Relaxed structures from a DFT study of W on Y's site in YAl3N4 (Cm)

They can include metastable forms and reference structures, such as a clean host or a free molecule. Learned potentials proposed many of the starting structures, and made any amorphous part.

A periodic cell (Al27N36WY8, charge +2, net moment 1 μB), relaxed in HSE06:
72
Lattice="0 -9.8123 0 9.1326 0 5.0285 -8.6343 -4.9061 5.0669" pbc="T T T"
N 0.119 -8.399 1.226
N 0.132 -1.409 1.227
N 0.147 -4.905 1.307
Al 1.903 -8.208 2.07
Al 1.853 -4.904 2.075
Al 1.907 -1.6 2.072
Al -1.395 -8.213 2.438
Al -1.348 -4.907 2.413
Al -1.391 -1.601 2.437
N -1.22 -9.814 3.425
N -1.2 -6.569 3.377
N 4.713 -4.907 3.423
N -1.197 -3.244 3.376
N 4.756 -8.191 3.46
N 4.755 -1.622 3.459
N 1.293 -8.181 3.891
N 1.289 -4.903 3.934
N 1.296 -1.626 3.894
N -4.636 -9.809 3.967
N -4.651 -6.518 3.991
N -4.65 -3.289 3.99
Al 0.401 -9.811 4.444
Al 0.412 -6.545 4.417
Al 0.413 -3.263 4.418
Al -5.524 -11.444 4.481
Al -5.525 -8.177 4.482
Al 6.345 -8.126 4.497
Al 6.328 -4.903 4.454
Al 6.345 -1.678 4.496
Al -5.511 -4.904 4.551
Y 3.214 -8.165 5.04
Y -2.68 -6.528 5.043
Y 3.211 -4.907 5.038
Y -2.68 -3.285 5.041
Y 3.216 -1.649 5.042
Y -8.614 -11.473 5.072
Y -2.706 -9.813 5.057
Y -8.616 -8.148 5.074
N -2.567 -11.467 6.382
N 3.332 -9.813 6.366
N -2.567 -8.16 6.381
N 3.317 -6.524 6.417
N -2.507 -4.906 6.436
N 3.318 -3.291 6.418
N -5.848 -11.467 6.517
N 0.099 -9.811 6.484
N -5.846 -8.154 6.518
N 6.007 -8.17 6.493
N 0.12 -6.547 6.499
N -5.772 -4.903 6.542
N 6.006 -4.905 6.494
N 0.12 -3.264 6.499
N 6.009 -1.639 6.49
Al -0.86 -11.44 7.13
Al 5.03 -9.811 7.124
Al -0.86 -8.182 7.13
Al 5.037 -6.52 7.141
Al -0.785 -4.903 7.098
Al 5.038 -3.29 7.14
Al 1.838 -13.036 7.497
Al -4.028 -11.459 7.514
Al 1.858 -9.815 7.486
Al -4.028 -8.168 7.513
Al 1.836 -6.594 7.497
Al -4.001 -4.906 7.53
N 1.978 -11.436 8.495
N 1.976 -8.195 8.496
N 1.833 -4.912 8.648
N -1.393 -11.434 9.015
N -1.394 -8.182 9.014
N -1.216 -4.899 9.127
W 0.503 -4.905 10.073

A periodic cell (Al27N36WY8, charge +1, net moment 2 μB), relaxed in HSE06:
72
Lattice="0 -9.8123 0 9.1326 0 5.0285 -8.6343 -4.9061 5.0669" pbc="T T T"
Y 0.022 -6.634 0.024
Y 0.022 -3.175 0.024
N 0.139 -8.438 1.287
N 0.144 -4.905 1.276
N 0.138 -1.374 1.288
Al 1.864 -8.239 2.079
Al 1.838 -4.904 2.062
Al 1.863 -1.57 2.08
Al -1.348 -11.389 2.443
Al -1.348 -8.238 2.442
Al -1.329 -4.907 2.402
N -1.187 -6.568 3.372
N 4.712 -4.908 3.42
N -1.187 -3.246 3.373
N -1.24 -9.813 3.486
N 4.758 -8.196 3.455
N 4.757 -1.62 3.455
N 1.303 -8.186 3.934
N 1.29 -4.903 3.93
N 1.302 -1.621 3.934
N -4.646 -9.809 3.972
N -4.647 -6.52 3.984
N -4.647 -3.286 3.984
Al 0.417 -6.548 4.423
Al 0.416 -3.259 4.424
Al -5.534 -11.448 4.483
Al 0.395 -9.81 4.478
Al -5.534 -8.172 4.484
Al 6.355 -8.138 4.482
Al -5.516 -4.903 4.548
Al 6.338 -4.904 4.452
Al 6.355 -1.671 4.482
Y 3.228 -8.168 5.044
Y -2.675 -6.536 5.023
Y 3.211 -4.907 5.034
Y -2.676 -3.278 5.024
Y 3.228 -1.643 5.045
Y -2.731 -9.812 5.084
N -2.571 -11.476 6.391
N 3.336 -9.812 6.377
N -2.571 -8.15 6.391
N 3.324 -6.524 6.411
N -2.522 -4.907 6.4
N 3.324 -3.288 6.41
N -5.853 -11.474 6.522
N 0.094 -9.811 6.507
N 6.018 -8.178 6.493
N -5.854 -8.146 6.523
N 0.113 -6.546 6.487
N -5.755 -4.904 6.547
N 6.011 -4.904 6.495
N 0.114 -3.263 6.487
N 6.018 -1.631 6.493
Al -0.863 -11.442 7.141
Al 5.04 -9.811 7.129
Al -0.863 -8.181 7.141
Al 5.046 -6.525 7.134
Al -0.804 -4.905 7.074
Al 5.046 -3.284 7.133
Al 1.838 -13.037 7.498
Al -4.041 -11.467 7.515
Al 1.858 -9.813 7.502
Al -4.041 -8.16 7.514
Al 1.838 -6.59 7.498
Al -4.004 -4.908 7.515
N 1.979 -11.436 8.493
N 1.979 -8.191 8.494
N 1.861 -4.906 8.592
N -1.397 -11.435 9.018
N -1.398 -8.184 9.018
N -1.27 -4.904 9.051
W 0.469 -4.907 9.955

A periodic cell (Al27N36WY8, net moment 1 μB), relaxed in HSE06:
72
Lattice="0 -9.8123 0 9.1326 0 5.0285 -8.6343 -4.9061 5.0669" pbc="T T T"
Y 0.013 -6.709 0.036
Y 0.013 -3.102 0.037
N 0.133 -4.906 1.251
N 0.148 -8.472 1.35
N 0.148 -1.341 1.35
Al 1.838 -8.262 2.103
Al 1.812 -4.906 2.056
Al 1.838 -1.549 2.102
Al -1.315 -4.908 2.398
Al -1.323 -11.374 2.461
Al -1.324 -8.254 2.46
N -1.186 -6.568 3.383
N 4.698 -4.909 3.435
N -1.187 -3.248 3.384
N -1.26 -9.814 3.537
N 4.756 -8.197 3.462
N 4.755 -1.62 3.462
N 1.281 -4.905 3.936
N 1.309 -11.434 3.978
N -4.653 -9.81 3.985
N 1.311 -8.188 3.98
N -4.657 -6.522 3.993
N -4.658 -3.287 3.994
Al 0.413 -6.553 4.439
Al 0.413 -3.257 4.439
Al -5.547 -11.448 4.498
Al 0.39 -9.811 4.508
Al -5.548 -8.174 4.498
Al 6.37 -8.14 4.474
Al 6.338 -4.905 4.463
Al 6.37 -1.67 4.474
Al -5.535 -4.905 4.564
Y -2.683 -6.547 5.021
Y 3.195 -4.907 5.047
Y -2.684 -3.267 5.021
Y -2.754 -9.814 5.112
Y 3.241 -8.172 5.064
Y 3.24 -1.642 5.063
N -2.581 -11.483 6.408
N 3.335 -9.814 6.396
N -2.582 -8.145 6.408
N 3.314 -6.524 6.425
N -2.54 -4.907 6.378
N 3.315 -3.289 6.424
N -5.859 -11.478 6.535
N 0.085 -9.811 6.529
N 6.019 -8.183 6.505
N -5.859 -8.145 6.536
N 0.096 -6.547 6.483
N 6.002 -4.905 6.511
N 0.099 -3.264 6.483
N 6.02 -1.629 6.504
N -5.743 -4.905 6.565
Al 5.043 -9.812 7.142
Al 5.04 -6.527 7.141
Al -0.823 -4.905 7.06
Al 5.04 -3.283 7.142
Al -0.872 -11.442 7.158
Al -0.873 -8.183 7.159
Al 1.82 -13.037 7.523
Al -4.056 -11.471 7.527
Al 1.853 -9.815 7.526
Al -4.057 -8.158 7.528
Al 1.819 -6.592 7.523
Al -4.006 -4.909 7.518
N 1.98 -11.431 8.503
N 1.979 -8.199 8.503
N 1.855 -4.908 8.572
N -1.414 -11.424 9.024
N -1.414 -8.197 9.024
N -1.316 -4.904 8.998
W 0.419 -4.906 9.878

A periodic cell (Al27N36WY8, charge -1, net moment 2 μB), relaxed in HSE06:
72
Lattice="0 -9.8123 0 9.1326 0 5.0285 -8.6343 -4.9061 5.0669" pbc="T T T"
N 0.138 -4.908 1.236
N 0.162 -8.436 1.32
N 0.14 -1.371 1.285
Al 1.815 -4.909 2.036
Al 1.849 -8.249 2.072
Al 1.817 -1.543 2.064
Al -1.306 -8.248 2.435
Al -1.309 -4.907 2.377
Al -1.308 -1.569 2.416
N 4.76 -8.185 3.446
N -1.172 -6.564 3.375
N 4.683 -4.898 3.433
N -1.19 -3.252 3.357
N -1.242 -9.816 3.506
N 4.715 -1.638 3.47
N 1.296 -4.898 3.921
N 1.303 -1.612 3.945
N -4.632 -9.814 3.969
N 1.311 -8.18 3.956
N -4.595 -6.55 3.991
N -4.622 -3.293 4.008
Al 0.425 -6.54 4.429
Al 0.406 -3.252 4.411
Al -5.526 -11.454 4.488
Al 0.396 -9.806 4.484
Al -5.521 -8.178 4.487
Al 6.389 -8.158 4.457
Al 6.327 -4.895 4.453
Al 6.333 -1.67 4.494
Al -5.497 -4.931 4.562
Y 3.246 -8.175 5.034
Y -2.64 -6.532 5.035
Y -2.645 -3.267 5.03
Y -2.734 -9.798 5.085
Y -8.608 -8.017 5.079
Y 3.198 -4.907 5.064
Y 3.205 -1.667 5.079
N -2.584 -11.454 6.389
N 3.353 -9.81 6.371
N -2.578 -8.145 6.412
N 3.347 -6.549 6.407
N -2.534 -4.901 6.395
N 0.073 -3.239 6.416
N -5.84 -11.472 6.526
N 0.096 -9.797 6.516
N -5.852 -8.152 6.511
N 6.038 -8.185 6.5
N 0.111 -6.534 6.493
N 6.003 -4.909 6.499
N 3.293 -3.302 6.454
N 6.003 -1.646 6.512
N -5.732 -4.907 6.563
Al -0.87 -11.434 7.135
Al 5.057 -9.818 7.126
Al 5.069 -6.544 7.136
Al -0.819 -4.867 7.135
Al -0.868 -8.167 7.161
Al 5.029 -3.289 7.155
Al -4.049 -11.459 7.52
Al 1.879 -9.808 7.511
Al -4.071 -8.157 7.517
Al 1.859 -6.59 7.519
Al -4.003 -4.915 7.527
Al 1.766 -13.086 7.593
N 2.019 -11.409 8.482
N 2.01 -8.2 8.487
N 1.987 -4.984 8.576
N -1.44 -11.402 8.993
N -1.421 -8.186 9.027
N -1.416 -4.958 9.033
W 0.432 -14.579 9.783
Y 0.504 -11.618 10.059

A periodic cell (Al27N36WY8, charge -2, net moment 1 μB), relaxed in HSE06:
72
Lattice="0 -9.8123 0 9.1326 0 5.0285 -8.6343 -4.9061 5.0669" pbc="T T T"
N 0.149 -4.908 1.22
N 0.161 -8.456 1.298
N 0.164 -1.357 1.298
N 3.02 -9.813 1.744
Al 1.819 -4.906 2.046
Al 1.853 -8.286 2.067
Al 1.855 -1.525 2.072
Al -1.303 -11.363 2.409
Al -1.304 -8.259 2.409
Al -1.312 -4.907 2.358
N -1.191 -6.563 3.333
N -1.187 -3.247 3.33
N -1.235 -9.812 3.512
N 4.824 -8.153 3.5
N 4.687 -4.909 3.48
N 4.82 -1.667 3.5
N -4.671 -9.806 3.941
N 1.317 -8.192 3.938
N 1.292 -4.904 3.93
N 1.318 -1.616 3.941
N 7.333 -9.812 4.045
N -4.572 -6.517 4.042
N -4.561 -3.279 4.041
Al 0.401 -6.58 4.39
Al 0.402 -3.23 4.39
Al -5.522 -11.481 4.461
Al 0.403 -9.81 4.484
Al 6.427 -8.176 4.506
Al -5.523 -8.136 4.461
Al 6.355 -4.905 4.478
Al 6.425 -1.636 4.507
Al -5.563 -4.894 4.784
Y -2.776 -9.816 5.045
Y 3.253 -8.155 5.015
Y 3.253 -1.655 5.02
Y -8.552 -11.628 5.055
Y -8.555 -7.998 5.062
Y -2.585 -6.53 5.083
Y 3.186 -4.904 5.107
Y -2.576 -3.285 5.085
N 0.007 -12.936 6.324
N 3.356 -9.81 6.324
N 0.005 -6.692 6.322
N -2.613 -11.429 6.405
N -2.615 -8.201 6.403
N 3.327 -6.553 6.445
N 3.327 -3.259 6.45
N -5.848 -11.472 6.528
N 0.094 -9.812 6.503
N 6.026 -8.177 6.523
N -5.851 -8.149 6.528
N -2.443 -4.91 6.46
N 5.998 -4.904 6.499
N 6.026 -1.628 6.524
Al -0.891 -11.406 7.124
Al 5.05 -9.808 7.109
Al -0.894 -8.219 7.122
Al 5.053 -6.53 7.189
Al -0.664 -4.907 7.176
Al 5.056 -3.275 7.189
Al 1.724 -12.981 7.417
Al 1.722 -6.648 7.406
Al -4.055 -11.456 7.54
Al 1.878 -9.81 7.47
Al -4.056 -8.174 7.541
Al -3.888 -4.909 7.624
N 1.202 -4.91 7.885
N 2.014 -11.406 8.433
N 2.01 -8.213 8.436
N -1.374 -11.422 9.022
N -1.373 -8.198 9.022
W 0.787 -4.906 9.725

A periodic cell (Al27N36WY8, charge -3), relaxed in HSE06 with forces of up to 0.12 eV/Å left:
72
Lattice="0 -9.8123 0 9.1326 0 5.0285 -8.6343 -4.9061 5.0669" pbc="T T T"
N 0.147 -4.905 1.201
N 0.142 -8.442 1.328
N 0.139 -1.368 1.328
N 3.018 -9.81 1.757
Al 1.844 -8.286 2.045
Al 1.812 -4.903 2.031
Al 1.842 -1.518 2.049
Al -1.305 -4.907 2.348
Al -1.32 -11.367 2.41
Al -1.318 -8.257 2.411
N -1.19 -6.555 3.334
N -1.191 -3.256 3.334
N -1.25 -9.812 3.523
N 4.818 -8.145 3.502
N 4.688 -4.91 3.489
N 4.811 -1.679 3.505
N -4.673 -9.805 3.935
N 1.313 -8.19 3.939
N 1.291 -4.902 3.923
N 1.313 -1.614 3.943
N 7.287 -9.816 4.023
N -4.539 -6.527 4.033
N -4.53 -3.268 4.032
Al -5.524 -11.493 4.448
Al -5.526 -8.122 4.448
Al 0.398 -6.579 4.394
Al 0.397 -3.227 4.394
Al 0.397 -9.809 4.479
Al 6.437 -8.19 4.501
Al 6.365 -4.905 4.484
Al 6.432 -1.623 4.503
Al -5.598 -4.899 4.773
Y -8.524 -11.662 5.04
Y 3.249 -8.148 5.014
Y -8.526 -7.958 5.045
Y 3.247 -1.661 5.021
Y -2.788 -9.816 5.051
Y -2.571 -6.534 5.089
Y 3.181 -4.904 5.115
Y -2.566 -3.286 5.094
N -0.001 -12.934 6.325
N 3.36 -9.808 6.307
N 0.002 -6.697 6.323
N -2.615 -11.425 6.416
N -2.617 -8.206 6.415
N -5.845 -11.465 6.526
N 0.088 -9.813 6.498
N -5.848 -8.153 6.524
N 6.018 -8.176 6.524
N 3.327 -6.548 6.454
N -2.459 -4.914 6.461
N 6.001 -4.903 6.496
N 3.327 -3.264 6.459
N 6.016 -1.628 6.525
Al -0.889 -11.409 7.128
Al 5.048 -9.807 7.107
Al -0.89 -8.218 7.127
Al 5.061 -6.534 7.19
Al -0.682 -4.907 7.215
Al 5.063 -3.271 7.19
Al 1.875 -9.812 7.448
Al 1.73 -6.649 7.444
Al 1.734 -12.984 7.457
Al -4.06 -11.456 7.545
Al -4.064 -8.176 7.544
Al -3.891 -4.912 7.635
N 1.19 -4.912 7.872
N 2.026 -11.384 8.409
N 2.022 -8.24 8.411
N -1.368 -11.425 9.024
N -1.368 -8.197 9.025
W 0.908 -4.899 9.713

A periodic cell (Al27N36WY8, charge -1), relaxed in HSE06 with forces of up to 0.11 eV/Å left:
72
Lattice="0 -9.8123 0 9.1326 0 5.0285 -8.6343 -4.9061 5.0669" pbc="T T T"
Y -0.002 -6.732 0.047
Y -0.03 -3.054 0.027
N 0.132 -4.905 1.235
N 0.195 -8.472 1.355
N 0.185 -1.361 1.411
Al 1.81 -4.899 2.043
Al 1.862 -8.271 2.106
Al 1.867 -1.548 2.117
Al -1.293 -8.261 2.447
Al -1.299 -4.91 2.4
Al -1.313 -11.387 2.469
N -1.175 -6.574 3.377
N 4.694 -4.916 3.437
N -1.18 -3.259 3.399
N -1.24 -9.815 3.542
N 4.754 -8.189 3.462
N 4.789 -1.627 3.465
N 1.282 -4.906 3.926
N 1.342 -11.439 4.003
N -4.666 -9.804 3.996
N 1.333 -8.192 3.991
N -4.684 -6.51 3.998
N -4.678 -3.287 3.999
Al 0.42 -6.559 4.439
Al 0.424 -3.254 4.448
Al -5.559 -11.447 4.504
Al 0.412 -9.816 4.512
Al -5.565 -8.165 4.51
Al 6.397 -8.146 4.45
Al 6.336 -4.916 4.45
Al 6.456 -1.663 4.452
Al -5.6 -4.896 4.571
Y -2.697 -6.55 4.994
Y 3.187 -4.905 5.045
Y -2.702 -3.261 5.007
Y -2.753 -9.816 5.101
Y 3.254 -8.166 5.08
Y 3.28 -1.635 5.07
N -2.543 -4.908 6.332
N -2.577 -11.48 6.404
N 3.336 -9.81 6.413
N -2.579 -8.146 6.386
N 3.302 -6.512 6.434
N 3.315 -3.289 6.423
N -5.845 -11.47 6.534
N 0.092 -9.813 6.523
N 6.016 -8.182 6.52
N -5.837 -8.147 6.546
N 0.099 -6.546 6.456
N 6.004 -4.905 6.52
N 0.109 -3.258 6.465
N 6.015 -1.629 6.543
N -5.711 -4.908 6.582
Al -0.821 -4.901 7.025
Al -0.869 -8.184 7.14
Al 5.026 -6.521 7.149
Al -0.866 -11.443 7.15
Al 5.044 -9.81 7.157
Al 5.034 -3.284 7.151
Al 1.82 -13.057 7.535
Al -4.054 -11.47 7.526
Al 1.847 -9.808 7.538
Al -4.034 -8.159 7.534
Al -3.973 -4.912 7.523
Al 1.802 -6.544 7.564
N 1.964 -11.437 8.511
N 1.967 -8.184 8.51
N 1.799 -4.875 8.593
N -1.393 -4.871 8.87
N -1.414 -11.417 9.009
N -1.43 -8.242 8.982
W 0.222 -4.991 9.921

A periodic cell (Al27N36WY8, charge -2, net moment 3 μB), relaxed in HSE06 with forces of up to 0.13 eV/Å left:
72
Lattice="0 -9.8123 0 9.1326 0 5.0285 -8.6343 -4.9061 5.0669" pbc="T T T"
N 0.14 -8.382 1.292
N 0.155 -4.91 1.255
N 0.149 -1.422 1.28
N 3.038 -9.813 1.756
Al 1.862 -8.275 2.046
Al 1.84 -4.907 2.059
Al 1.867 -1.536 2.052
Al -1.333 -8.243 2.404
Al -1.327 -4.908 2.377
Al -1.326 -1.565 2.399
N -1.201 -6.558 3.341
N -1.193 -3.252 3.335
N -1.231 -9.814 3.486
N 4.823 -8.143 3.502
N 4.696 -4.91 3.472
N 4.816 -1.678 3.506
N -4.691 -9.804 3.938
N 1.313 -8.194 3.915
N 1.299 -4.906 3.933
N 1.314 -1.615 3.917
N -4.57 -6.512 4.041
N -4.549 -3.277 4.041
N 7.312 -9.813 4.068
Al 0.397 -6.584 4.386
Al 0.401 -3.228 4.386
Al -5.527 -11.49 4.457
Al 0.403 -9.81 4.465
Al 6.424 -8.193 4.517
Al -5.529 -8.124 4.459
Al 6.353 -4.906 4.469
Al 6.42 -1.618 4.517
W -8.248 -4.895 4.846
Al -5.539 -4.886 4.791
Y -2.781 -9.816 5.024
Y 3.243 -8.157 5.004
Y 3.242 -1.655 5.014
Y -8.562 -11.565 5.06
Y -8.569 -8.067 5.066
Y -2.581 -6.525 5.096
Y 3.2 -4.905 5.096
Y -2.564 -3.292 5.101
N 0.013 -12.916 6.313
N 3.345 -9.809 6.323
N 0.011 -6.715 6.309
N -2.606 -11.417 6.397
N -2.611 -8.212 6.395
N 3.331 -6.554 6.428
N 3.334 -3.263 6.438
N -5.839 -11.467 6.522
N 0.1 -9.812 6.495
N -5.843 -8.155 6.522
N 6.012 -8.173 6.535
N -2.433 -4.912 6.475
N 6.001 -4.904 6.494
N 6.014 -1.631 6.533
Al -0.883 -11.399 7.114
Al 5.037 -9.807 7.108
Al -0.887 -8.226 7.111
Al 5.049 -6.529 7.187
Al -0.657 -4.909 7.23
Al 5.057 -3.275 7.189
Al 1.724 -13.019 7.385
Al 1.719 -6.615 7.37
Al -4.044 -11.455 7.536
Al 1.873 -9.809 7.468
Al -4.046 -8.176 7.537
Al -3.871 -4.91 7.64
N 1.156 -4.915 7.903
N 1.998 -11.433 8.427
N 1.991 -8.185 8.433
N -1.37 -11.427 9.019
N -1.372 -8.194 9.017

A periodic cell (Al27N36WY8, charge -2, net moment 1 μB), relaxed in HSE06 with forces of up to 0.13 eV/Å left:
72
Lattice="0 -9.8123 0 9.1326 0 5.0285 -8.6343 -4.9061 5.0669" pbc="T T T"
N 0.154 -4.91 1.224
N 0.139 -8.431 1.313
N 0.139 -1.377 1.304
N 3 -9.81 1.726
Al 1.864 -8.262 2.052
Al 1.83 -4.906 2.05
Al 1.862 -1.545 2.05
Al -1.337 -11.37 2.41
Al -1.338 -8.25 2.415
Al -1.317 -4.906 2.361
N -1.192 -6.556 3.337
N -1.189 -3.252 3.332
N -1.243 -9.813 3.505
N 4.807 -8.15 3.493
N 4.705 -4.909 3.467
N 4.8 -1.67 3.494
N -4.691 -9.806 3.941
N 1.312 -8.19 3.924
N 1.296 -4.904 3.929
N 1.315 -1.617 3.924
N 7.3 -9.816 4.047
N -4.55 -6.519 4.026
N -4.541 -3.282 4.029
Al -5.529 -11.502 4.45
Al 0.4 -6.578 4.395
Al 0.402 -3.231 4.392
Al 0.401 -9.81 4.471
Al 6.42 -8.195 4.503
Al -5.532 -8.116 4.451
Al 6.365 -4.906 4.469
Al 6.414 -1.619 4.504
W -8.195 -4.893 4.832
Al -5.559 -4.9 4.76
Y -2.789 -9.816 5.039
Y 3.245 -8.152 5.014
Y 3.243 -1.657 5.022
Y -8.545 -11.61 5.062
Y -8.551 -8.02 5.068
Y -2.578 -6.528 5.089
Y 3.204 -4.904 5.085
Y -2.569 -3.29 5.092
N 0.021 -12.941 6.333
N 3.347 -9.808 6.322
N 0.023 -6.688 6.333
N -2.603 -11.427 6.4
N -2.605 -8.203 6.398
N 3.326 -6.54 6.434
N 3.328 -3.272 6.441
N -5.846 -11.465 6.522
N 0.094 -9.812 6.494
N -5.849 -8.156 6.52
N 6.01 -8.175 6.527
N -2.443 -4.912 6.47
N 6.007 -4.904 6.489
N 6.006 -1.63 6.527
Al -0.881 -11.408 7.119
Al 5.036 -9.807 7.113
Al -0.883 -8.219 7.118
Al 5.055 -6.527 7.18
Al -0.667 -4.908 7.245
Al 5.058 -3.279 7.183
Al 1.734 -13.008 7.408
Al 1.731 -6.621 7.397
Al -4.045 -11.457 7.534
Al 1.869 -9.809 7.462
Al -4.047 -8.173 7.534
Al -3.897 -4.909 7.616
N 1.186 -4.91 7.963
N 1.996 -11.418 8.419
N 1.99 -8.2 8.423
N -1.362 -11.434 9.023
N -1.364 -8.19 9.022

A periodic cell (Al27N36WY8, net moment 3 μB), relaxed in HSE06 with forces of up to 0.12 eV/Å left:
72
Lattice="0 -9.8123 0 9.1326 0 5.0285 -8.6343 -4.9061 5.0669" pbc="T T T"
Y 0.017 -3.194 0.037
N 0.136 -4.921 1.287
N 0.123 -1.4 1.277
N 0.157 -8.352 1.393
Al 1.882 -8.215 2.112
Al 1.827 -4.913 2.072
Al 1.84 -1.57 2.077
Al -1.351 -11.387 2.434
Al -1.329 -4.913 2.42
Al -1.361 -8.225 2.469
N -1.205 -6.559 3.413
N 4.697 -4.908 3.442
N -1.201 -3.246 3.381
N -1.238 -9.816 3.502
N 4.763 -8.201 3.453
N 4.737 -1.629 3.461
N 1.278 -4.905 3.943
N 1.294 -1.62 3.942
N -4.649 -9.809 3.978
N 1.317 -8.178 3.975
N -4.651 -6.531 3.99
N -4.656 -3.29 3.993
Al 0.399 -3.259 4.439
Al -5.539 -11.452 4.487
Al 0.398 -9.806 4.492
Al -5.543 -8.174 4.484
Al 6.393 -8.185 4.463
Al 0.405 -6.549 4.459
Al -5.562 -4.913 4.526
Al 6.328 -4.904 4.465
Al 6.354 -1.648 4.479
Y -2.696 -6.545 5.048
Y -2.686 -3.283 5.031
Y -2.737 -9.814 5.088
Y 3.254 -8.173 5.056
Y 3.194 -4.905 5.057
Y 3.217 -1.645 5.061
N -2.577 -11.474 6.393
N 3.337 -9.812 6.387
N -2.581 -8.165 6.413
N 3.329 -6.532 6.416
N -2.54 -4.911 6.396
N 3.308 -3.285 6.427
N -5.835 -11.465 6.541
N 0.09 -9.813 6.516
N -5.864 -8.152 6.527
N 6.017 -8.181 6.508
N 0.097 -6.555 6.493
N 6.005 -4.906 6.509
N 0.089 -3.265 6.478
N 6.005 -1.633 6.506
N -5.768 -4.902 6.557
Al -0.869 -11.45 7.143
Al 5.042 -9.814 7.136
Al 5.045 -6.53 7.143
Al -0.82 -4.909 7.125
Al 5.031 -3.283 7.143
Al -0.868 -8.182 7.154
Al -4.033 -11.466 7.529
Al 1.856 -9.813 7.509
Al -4.057 -8.167 7.528
Al 1.829 -6.569 7.503
Al -4.013 -4.914 7.519
Al 1.8 -3.272 7.54
N 1.99 -11.43 8.488
N 1.97 -8.187 8.496
N 1.866 -4.943 8.547
N -1.425 -11.428 9.01
N -1.405 -8.184 9.033
N -1.295 -4.947 9.009
W 0.479 -14.581 10.052
Y 0.505 -11.565 10.089

A periodic cell (Al27N36WY8, charge +3), relaxed in DD-RSH-CAM with forces of up to 0.19 eV/Å left:
72
Lattice="0 -9.8123 0 9.1326 0 5.0285 -8.6343 -4.9061 5.0669" pbc="T T T"
N 0.114 -8.424 1.158
N 0.113 -1.388 1.16
N 0.143 -4.907 1.305
Al 1.941 -8.208 2.073
Al 1.847 -4.904 2.073
Al 1.941 -1.6 2.073
Al -1.414 -11.414 2.441
Al -1.415 -8.211 2.441
Al -1.353 -4.907 2.404
N -1.214 -9.812 3.4
N -1.2 -6.576 3.366
N 4.708 -4.907 3.426
N -1.198 -3.238 3.365
N 4.767 -8.189 3.474
N 4.765 -1.626 3.473
N 1.293 -8.183 3.865
N 1.288 -4.903 3.928
N 1.294 -1.624 3.865
N -4.632 -9.809 3.967
N -4.652 -6.513 4.001
N -4.65 -3.293 4.001
N 7.461 -9.807 4.122
Al 0.4 -9.81 4.423
Al 0.416 -6.546 4.386
Al 0.416 -3.262 4.387
Al -5.52 -11.442 4.48
Al -5.521 -8.178 4.48
Al 6.319 -8.077 4.532
Al 6.315 -4.904 4.457
Al 6.318 -1.731 4.532
Al -5.485 -4.903 4.585
Y 3.206 -8.159 5.04
Y -2.677 -6.526 5.047
Y 3.203 -4.907 5.042
Y -2.676 -3.288 5.046
Y 3.206 -1.654 5.041
Y -8.613 -11.464 5.059
Y -2.698 -9.813 5.051
Y -8.613 -8.16 5.061
N -2.569 -11.465 6.377
N 3.332 -9.813 6.353
N -2.569 -8.161 6.377
N 3.307 -6.521 6.427
N 3.307 -3.293 6.427
N -5.852 -11.469 6.517
N 0.097 -9.811 6.477
N -5.853 -8.151 6.516
N 6.002 -8.163 6.501
N 0.129 -6.548 6.507
N -2.487 -4.907 6.452
N 5.997 -4.904 6.5
N 0.128 -3.261 6.506
N 6.001 -1.646 6.499
N -5.753 -4.904 6.561
Al -0.869 -11.436 7.127
Al 5.017 -9.81 7.126
Al -0.869 -8.186 7.127
Al -0.758 -4.904 7.056
Al 5.023 -6.509 7.152
Al 5.023 -3.3 7.152
Al 1.833 -12.999 7.488
Al -4.018 -11.454 7.516
Al 1.864 -9.814 7.472
Al -4.019 -8.174 7.515
Al 1.833 -6.629 7.488
Al -3.974 -4.907 7.549
N 1.983 -11.424 8.495
N 1.982 -8.204 8.495
N 1.823 -4.905 8.745
N -1.395 -11.427 9.017
N -1.395 -8.191 9.017
W 0.477 -4.906 10.068

A periodic cell (Al27N36WY8, charge +2, net moment 1 μB), relaxed in DD-RSH-CAM:
72
Lattice="0 -9.8123 0 9.1326 0 5.0285 -8.6343 -4.9061 5.0669" pbc="T T T"
N 0.119 -8.399 1.221
N 0.129 -1.41 1.222
N 0.145 -4.905 1.307
Al 1.901 -8.209 2.068
Al 1.848 -4.904 2.074
Al 1.904 -1.599 2.07
Al -1.392 -8.214 2.438
Al -1.345 -4.908 2.414
Al -1.389 -1.601 2.437
N -1.219 -9.814 3.424
N -1.198 -6.57 3.378
N 4.715 -4.907 3.426
N -1.196 -3.244 3.377
N 4.761 -8.191 3.462
N 4.76 -1.622 3.461
N 1.294 -8.181 3.889
N 1.289 -4.903 3.932
N 1.296 -1.626 3.891
N -4.636 -9.809 3.967
N -4.651 -6.517 3.992
N -4.651 -3.29 3.991
Al 0.4 -9.81 4.439
Al 0.412 -6.545 4.412
Al 0.413 -3.262 4.412
Al -5.525 -11.444 4.478
Al -5.526 -8.176 4.479
Al 6.345 -8.124 4.498
Al 6.328 -4.903 4.453
Al 6.345 -1.681 4.497
Al -5.511 -4.904 4.552
Y 3.214 -8.165 5.039
Y -2.68 -6.528 5.043
Y 3.209 -4.907 5.039
Y -2.68 -3.285 5.042
Y 3.216 -1.649 5.04
Y -8.613 -11.471 5.069
Y -2.707 -9.813 5.056
Y -8.615 -8.151 5.07
N -2.568 -11.466 6.38
N 3.331 -9.813 6.363
N -2.568 -8.161 6.38
N 3.315 -6.524 6.416
N -2.506 -4.906 6.435
N 3.316 -3.29 6.416
N -5.849 -11.467 6.52
N 0.098 -9.811 6.486
N -5.848 -8.153 6.521
N 6.005 -8.17 6.498
N 0.119 -6.547 6.503
N -5.772 -4.903 6.545
N 6.004 -4.905 6.499
N 0.119 -3.263 6.503
N 6.007 -1.639 6.495
Al -0.864 -11.439 7.13
Al 5.026 -9.811 7.124
Al -0.864 -8.183 7.129
Al 5.032 -6.52 7.142
Al -0.786 -4.903 7.096
Al 5.033 -3.291 7.141
Al 1.84 -13.033 7.497
Al -4.022 -11.458 7.516
Al 1.862 -9.815 7.484
Al -4.022 -8.169 7.516
Al 1.839 -6.596 7.497
Al -3.995 -4.906 7.532
N 1.981 -11.435 8.494
N 1.979 -8.195 8.495
N 1.833 -4.911 8.653
N -1.394 -11.433 9.015
N -1.394 -8.183 9.015
N -1.213 -4.899 9.13
W 0.502 -4.905 10.075
